First-principles data

- RbTlNpBr6 (space group P-31c): r2SCAN+rVV10 magnetisation 0.099 T
- Mg2FeRh5Si2 (space group P4/mbm): DFT (r2SCAN) magnetisation 0.36 T, spin polarisation at Fermi level 0.0 %
- RbSrCrO4 (space group P21/m): r2SCAN+U magnetisation 0.091 T
- Hf2Fe2Al (space group Cmmm): DFT (r2SCAN) magnetisation 0.46 T, spin polarisation at Fermi level -21 %
- Rb4Ce3PaS8 (space group R-3m): r2SCAN+rVV10 magnetisation 0.12 T, spin polarisation at Fermi level 93 %
- KCrVBr6 (space group P-31c): r2SCAN+U+rVV10 magnetisation 0.26 T
- C8H11Cl3CuN4O3 (space group P-1): r2SCAN+rVV10 magnetisation 0.036 T
- KTc2Cl11 (space group P-1): r2SCAN+rVV10 magnetisation 0.14 T, spin polarisation at Fermi level 100 %
- Sc2CoIr5B2 (space group P4/mbm): DFT (r2SCAN) magnetisation 0.043 T, spin polarisation at Fermi level 1 % [experimental value: saturation moment per atom 0.12 μB (approximate)]
- UPdAs2 (space group P4/nmm): DFT (r2SCAN) magnetisation 0.25 T, spin polarisation at Fermi level 54 %
- NaAmBO3 (space group C2/m): DFT (r2SCAN) magnetisation 1.11 T, spin polarisation at Fermi level 100 %
- Ba4Ir (space group Fdd2): DFT (r2SCAN) magnetisation 0.033 T, spin polarisation at Fermi level 1 %
- CoNi4Ru (space group C2/m): DFT (r2SCAN) magnetisation 1.11 T, spin polarisation at Fermi level -37 %
- CoCr2GeO6 (space group R3): r2SCAN+U magnetisation 0.36 T
- Ba3AmTa2O9 (space group P-3m1): DFT (r2SCAN) magnetisation 0.35 T, spin polarisation at Fermi level 100 %
- Cu3MoS4 (space group P-43m): DFT (r2SCAN) magnetisation 0.072 T, spin polarisation at Fermi level 100 %
- Na2Ag2USe4 (space group C2/m): DFT (r2SCAN) magnetisation 0.10 T
- Eu3InO (space group Pm-3m): r2SCAN+rVV10 magnetisation 2.00 T, spin polarisation at Fermi level 37 %
- Na2NiRhO4 (space group P2/m): r2SCAN+U magnetisation 0.14 T, spin polarisation at Fermi level 100 %
- ScPuSe2 (space group R-3m): DFT (r2SCAN) magnetisation 0.72 T, spin polarisation at Fermi level 48 %
- RbCoScCl6 (space group C2): r2SCAN+U+rVV10 magnetisation 0.14 T
- ScZr14Ti (space group Amm2): DFT (r2SCAN) magnetisation 0.022 T, spin polarisation at Fermi level 2 %
- CrNi7 (space group Fm-3m): DFT (r2SCAN) magnetisation 0.96 T, spin polarisation at Fermi level -24 %
- Gd3OsAl3Ge2 (space group P-62m): DFT (r2SCAN) magnetisation 1.37 T, spin polarisation at Fermi level -15 %
- Mn2Pd3CuIn2 (space group R3m): DFT (r2SCAN) magnetisation 0.81 T, spin polarisation at Fermi level -6 %
- NiPd6Au (space group P4/mmm): DFT (r2SCAN) magnetisation 0.28 T, spin polarisation at Fermi level -59 %
- Ni7Cu (space group Fm-3m): DFT (r2SCAN) magnetisation 0.64 T, spin polarisation at Fermi level -73 %
- MnGaRuO6 (space group P42nm): r2SCAN+U magnetisation 0.003 T, spin polarisation at Fermi level -12 %
- Fr2Pu3S6 (space group C2/m): r2SCAN+rVV10 magnetisation 0.45 T, spin polarisation at Fermi level 100 %
- Y2Co5Ni5 (space group Pmmm): DFT (r2SCAN) magnetisation 0.73 T, spin polarisation at Fermi level -60 %
- ordered CsMg0.5Zn1.5F6 (space group R-3m): DFT (r2SCAN) magnetisation 0.085 T, spin polarisation at Fermi level -100 %
- Ca2CuF6 (space group P42/mnm): DFT (r2SCAN) magnetisation 0.092 T